formula, symmetry, system, method, remark, result
4H-SiC, -, V_Si-V_Si associate, HSE06, v_Si–v_Si(-2) can rearrange into a lower defect; v_Si can rearrange into a lower defect, complex binding energy (isolated defects minus complex) for V_Si′ + V_Si′ → (V_Si-V_Si)′′ -0.67 eV
quartz (SiO₂), P3₂21, S_O-S_O associate, HSE06, S_O(+2) may not be converged; the host may rearrange around S_O(+2), "complex binding energy (isolated defects minus complex) for p-type limit, EF = Ev 0.70 eV"
InGaZnO₄, P2/m, "V_Ga-V_O associate, chemically ordered alloy", HSE06, the host may rearrange around v_Ga–v_O(+2); a lower state of v_Ga–v_O(+2) may be missing; the host may rearrange around v_Ga(0); v_Ga can rearrange into a lower defect, complex binding energy (isolated defects minus complex) for V_Ga× + V_O•• → (V_Ga-V_O)•• 1.34 eV
HfSiO₄, I4₁/amd, Al_Si-Al_Si associate, HSE06, the host may rearrange around Al_Si–Al_Si(+2), complex binding energy (isolated defects minus complex) for Al_Si• + Al_Si• → (Al_Si-Al_Si)•• 0.91 eV
zinc-blende GaAs, -, Mg_Ga-Si_Ga associate, r2SCAN, -, complex binding energy (isolated defects minus complex) for Mg_Ga′ + Si_Ga• → (Mg_Ga-Si_Ga)× 0.31 eV
monoclinic HfO₂, -, V_O-Hᵢ associate, HSE06, the atom fills the vacancy, complex binding energy (isolated defects minus complex) for EF = Ev + Eg/2 0.93 eV; complex binding energy (isolated defects minus complex) for neutral pair from neutral constituents 3.05 eV
hexagonal BN, -, C_N-V_B associate, HSE06, C_N–v_B can rearrange into a lower defect; v_B can rearrange into a lower defect, complex binding energy (isolated defects minus complex) for C_N× + V_B′ → (C_N-V_B)′ 1.47 eV; complex binding energy (isolated defects minus complex) for C_N′ + V_B′ → (C_N-V_B)′′ 0.38 eV
2H-MoS₂, P6₃/mmc, N_S-V_S associate, r2SCAN, -, complex binding energy (isolated defects minus complex) for N_S× + V_S× → (N_S-V_S)× 0.76 eV; complex binding energy (isolated defects minus complex) for N_S′ + V_S× → (N_S-V_S)′ 0.34 eV
c-In₂O₃, -, C_O-F_O associate, r2SCAN, -, complex binding energy (isolated defects minus complex) for C_O•• + F_O• → (C_O-F_O)••• -0.29 eV
cubic Sc₂O₃, Ia-3, Mg_Sc-Si_Sc associate, r2SCAN, -, complex binding energy (isolated defects minus complex) for Mg_Sc′ + Si_Sc• → (Mg_Sc-Si_Sc)× 0.24 eV; complex binding energy (isolated defects minus complex) for Mg_Sc′ + Si_Sc′ → (Mg_Sc-Si_Sc)′′ -0.07 eV
rutile GeO₂, -, Sb_Ge-Sb_Ge associate, HSE06, -, complex binding energy (isolated defects minus complex) for Sb_Ge• + Sb_Ge• → (Sb_Ge-Sb_Ge)•• -0.41 eV
zinc-blende SiGe, -, "Sn_Ge-V_Ge associate, chemically ordered alloy", HSE06, Sn_Ge–v_Ge(0) can rearrange into a lower defect; Sn_Ge(0) can rearrange into a lower defect; v_Ge(0) can rearrange into a lower defect, "complex binding energy (isolated defects minus complex) for p-type limit, EF = Ev 0.41 eV; complex binding energy (isolated defects minus complex) for neutral pair from neutral constituents 0.41 eV"